GGA-PBE run on ScTlSe2 [#166], (11-20) facet, 3.9-Å-thick slab finished: E_vac − E_CBM = 3.3 eV
GGA-PBEsol run on Na3VO4 [#121], (100) facet, 7.5-Å-thick slab finished: E_vac − E_CBM = 3.3 eV
HSE06@PBE run on Cd3Se2Te [P3m1], (11-20) surface, 9.0 Å film finished: E_vac − E_CBM = 4.1 eV
GGA-PBEsol run on chalcopyrite CuInTe2, (110) facet, 8.7-Å-thick slab finished: E_vac − E_CBM = 3.7 eV